First-principles data

r²SCAN+rVV10 gives geminally hydroxylated α-quartz SiO2(0001) (9.7 silanols per nm²) after 0.7 OH per nm² have been replaced with F (1.44 nm² surface cell) (remark: from a provisional projection) an average F–Si ICOHP of added F bonded to 1 Si of -8.74 eV and an ICOBI-derived mean bond order of F–Si bonds formed by added F having 1 Si in the first coordination shell of 0.64.